[scalar-relativistic r2SCAN] isolated neutral O–Zr diatomic system, energetically lowest electronic state obtained: energy of the next electron configuration found above the lowest at 1.3 Å separation = 0.46 eV, energy of the next electron configuration found above the lowest at 1.4 Å separation = 0.48 eV, energy of the next electron configuration found above the lowest at 1.5 Å separation = 0.02 eV